First-principles data

| Crystal | Space group | Functional | Remark | ΔE_f [eV per atom] |
|---|---|---|---|---|
| W3S4Se2 | Cm | optB88-vdW | doubtful: it includes the strain energy of another functional's geometry | -0.85 |